Formula, Symmetry, Theory, Remark, Result
triclinic Pt2O3F2, "P-1, No. 2", DFT (r2SCAN), -, single-crystal elastic constant C26 3.1 GPa; single-crystal elastic constant C36 -10.9 GPa
monoclinic FeSc4Te, "C2/c, No. 15", DFT (r2SCAN), -, single-crystal elastic constant C33 82.8 GPa
tetragonal SnZnRu, "I4/mmm, No. 139", DFT (r2SCAN), elastically unstable, single-crystal elastic constant C11 140 GPa; single-crystal elastic constant C12 169 GPa
tetragonal RhMoV14, "P4/mmm, No. 123", DFT (r2SCAN), -, single-crystal elastic constant C44 37.1 GPa; single-crystal elastic constant C66 33.5 GPa
tetragonal AlGa2Mn5, "I4/mmm, No. 139", DFT (r2SCAN), -, single-crystal elastic constant C12 21.5 GPa
orthorhombic Pt2PdCuO6, "Cmmm, No. 65", DFT (r2SCAN), elastically unstable, single-crystal elastic constant C44 -44.8 GPa
rhombohedral Ir3Mg2Ge, "R-3m, No. 166", DFT (r2SCAN), -, single-crystal elastic constant C11 299 GPa; single-crystal elastic constant C12 143 GPa; single-crystal elastic constant C13 116 GPa; single-crystal elastic constant C33 310 GPa; single-crystal elastic constant C44 58.4 GPa; single-crystal elastic constant C14 23.1 GPa
V2MnCoIr2Al2, P-4m2, DFT (r2SCAN), -, single-crystal elastic constant C33 238 GPa
monoclinic IrMn3Sc2, "C2/m, No. 12", DFT (r2SCAN), -, single-crystal elastic constant C46 14.1 GPa
CaNiN, P42/mmc, DFT (r2SCAN), -, single-crystal elastic constant C11 305 GPa; single-crystal elastic constant C12 48.8 GPa; single-crystal elastic constant C13 54.0 GPa; single-crystal elastic constant C33 154 GPa; single-crystal elastic constant C44 44.5 GPa; single-crystal elastic constant C66 34.7 GPa
tetragonal NiLaGeN, "P4/nmm, No. 129", DFT (r2SCAN), -, single-crystal elastic constant C66 70.3 GPa
tetragonal IrV2Ti, "P42/mmc, No. 131", DFT (r2SCAN), -, single-crystal elastic constant C33 370 GPa
cubic AlCo4Zr, "F-43m, No. 216", DFT (r2SCAN), elastically unstable, single-crystal elastic constant C11 141 GPa; single-crystal elastic constant C12 177 GPa; single-crystal elastic constant C44 34.7 GPa
MgTiIn2, P4/mmm, DFT (r2SCAN), elastically unstable, single-crystal elastic constant C44 -10.3 GPa
La6IrTe5, C2/m, r2SCAN+rVV10, -, single-crystal elastic constant C46 12.8 GPa
trigonal ScMn2O6, "P-31m, No. 162", r2SCAN+U, -, single-crystal elastic constant C44 51.3 GPa; single-crystal elastic constant C15 1.5 GPa
triclinic RuCoCa2O6, "P-1, No. 2", r2SCAN+U, -, single-crystal elastic constant C11 256 GPa; single-crystal elastic constant C12 126 GPa; single-crystal elastic constant C13 136 GPa; single-crystal elastic constant C22 245 GPa; single-crystal elastic constant C23 123 GPa; single-crystal elastic constant C33 282 GPa
tetragonal GaCoZr4, "P4/mcc, No. 124", DFT (r2SCAN), elastically unstable, single-crystal elastic constant C44 38.9 GPa; single-crystal elastic constant C66 -8.9 GPa
PdAuO2, P63/mmc, DFT (r2SCAN), -, single-crystal elastic constant C11 167 GPa; single-crystal elastic constant C44 20.1 GPa
orthorhombic AlMnZnS4, "Imma, No. 74", DFT (r2SCAN), -, single-crystal elastic constant C66 5.9 GPa
La4AgTe2Se, P2/m, r2SCAN+rVV10, -, single-crystal elastic constant C35 -1.0 GPa
Sr2AgZn3Sn4, P-4m2, DFT (r2SCAN), -, single-crystal elastic constant C44 14.4 GPa
orthorhombic MnCrV3, "Cmcm, No. 63", DFT (r2SCAN), -, single-crystal elastic constant C44 46.5 GPa; single-crystal elastic constant C66 50.6 GPa
monoclinic FeCoY2O6, "C2/m, No. 12", r2SCAN+U, -, single-crystal elastic constant C44 74.3 GPa; single-crystal elastic constant C55 102 GPa; single-crystal elastic constant C66 34.0 GPa; single-crystal elastic constant C15 -21.0 GPa; single-crystal elastic constant C25 -28.5 GPa; single-crystal elastic constant C35 -34.3 GPa
monoclinic IrRuV2, "P21/m, No. 11", DFT (r2SCAN), -, single-crystal elastic constant C25 -15.6 GPa; single-crystal elastic constant C35 10.5 GPa
monoclinic FeMn2O4, "C2/c, No. 15", r2SCAN+U, -, single-crystal elastic constant C11 219 GPa; single-crystal elastic constant C12 154 GPa; single-crystal elastic constant C13 132 GPa; single-crystal elastic constant C22 218 GPa; single-crystal elastic constant C23 131 GPa; single-crystal elastic constant C33 205 GPa
Y6RuS4, Cmcm, DFT (r2SCAN), -, single-crystal elastic constant C44 30.1 GPa
tetragonal GaMgBa6, "I4/mmm, No. 139", DFT (r2SCAN), -, single-crystal elastic constant C66 6.4 GPa
Nb4Cr3Ru, Pmmm, DFT (r2SCAN), -, single-crystal elastic constant C66 36.2 GPa
tetragonal Fe3Ti, "P4/mmm, No. 123", DFT (r2SCAN), -, single-crystal elastic constant C66 78.8 GPa
Zr9Zn4O3, P63/mmc, DFT (r2SCAN), -, single-crystal elastic constant C12 83.3 GPa
SrAgZn2Sn, Imm2, DFT (r2SCAN), -, single-crystal elastic constant C44 10.4 GPa; single-crystal elastic constant C55 8.8 GPa